formula & space group & method & nearest-neighbour Re–O distance [angstrom] & nearest-neighbour Li–O distance [angstrom] & nearest-neighbour Rb–O distance [angstrom] \\
\hline
RbLiRe2O8 & No. 12 & r2SCAN & 1.72 & 2.02 & 2.85 \\